Computed values

Q: What does PET-OMat-S (machine-learned potential) give for Au substituting for Cr (4-fold site) in Cr23C6 (Fm-3m) (1 in 23)?
A: The substitution energy is 1.49 eV.

Q: What does HSE06 give for Br_Te (site 6 of 7) in ScGeSb₃Te₇ (P3m1, #156) (1 in 28) (remark: doubtful: it includes the strain energy of another functional's geometry)?
A: The substitution energy is 0.17 eV.

Task: estimate the DD-r2SCANH result for a vanadium substitutional on Hf in Ba₂HfTe₄ (P2₁/m, #11) (1 in 4) (remark: doubtful).
Answer: calculated widest gap near the Fermi level 1.822 eV

Q: What does TASK give for a HfTaSi(001) slab (I4/mmm, #139) (7.2 Å film)?
A: The calculated band gap is 0.00 eV.